Computed values

[transition-state theory on HSE06-D3(BJ)//r2SCAN+rVV10] OH-terminated amorphous SiO2 (4.1 OH nm⁻²), reaction O-H* + Hf(MeCp)2Me(OMe) → O-Hf(MeCp)2Me* + MeOH (Hf(MeCp)2Me(OMe) = methoxo(methyl)bis(methylcyclopentadienyl)hafnium) at a full inhibitor layer of acetic acid (bound by AcOH + OH* → C2H3O2* + H2O; 3.4 per nm²), 1.45 nm² slab cell, gas phase at 10 Pa (remark: not checked against measurements; a spectator ligand has slipped on or left its metal; from a constrained structure, not a true saddle; one patch of a glass that a learned potential made; the slab has a lower form; with estimated vibrations): log₁₀ of the net reaction rate per surface site (s⁻¹) at 150 °C, side reactions ignored = -20.8, log₁₀ of the net reaction rate per surface site (s⁻¹) at 250 °C, side reactions ignored = -17.7, log₁₀ of the net reaction rate per surface site (s⁻¹) at 350 °C, side reactions ignored = -15.7